DFT results

a-SiO2 slab with 4.1 surface OH per nm², reaction [C4H7O2]* + HfCl4 → Cl* + [C4H7O2]HfCl3 at a full inhibitor layer of butanoic acid (bound by nPrCOOH + OH* → C4H7O2* + H2O; 3.4 per nm²), 1.45 nm² supercell
functional: rev-vdW-DF2//r²SCAN+rVV10
remark: not checked against measurements; an unconfirmed saddle; one patch of a glass that a learned potential made; the slab has a lower form
E_TS relative to the separated reactants: 0.13 eV
reaction barrier from the adsorbed state: 1.50 eV